Computed values

Be2PN3 in Cmc21 | r²SCAN | bulk over shear modulus: 1.19 | longitudinal sound speed: 12.3 km/s | transverse sound speed: 7.77 km/s | mean sound speed: 8.55 km/s | Debye temperature: 1283 K | minimum lattice thermal conductivity: 3.9 W/(m K)